Q: What does DFT-r2SCAN give for Ru6Sc5V in Cmmm?
A: The ε2 at 3 eV excluding the intraband (Drude) term is 17 and the ε2 at 5 eV excluding the intraband (Drude) term is 16.

Q: What does DFT-r2SCAN give for CuHf3Pt2Zn3 in P-62m?
A: The ε2 at 0.5 eV excluding the intraband (Drude) term is 66, the ε2 at 0.75 eV excluding the intraband (Drude) term is 35, the ε2 at 1 eV excluding the intraband (Drude) term is 27, the ε2 at 1.25 eV excluding the intraband (Drude) term is 24, the ε2 at 1.5 eV excluding the intraband (Drude) term is 26 and the ε2 at 2 eV excluding the intraband (Drude) term is 25.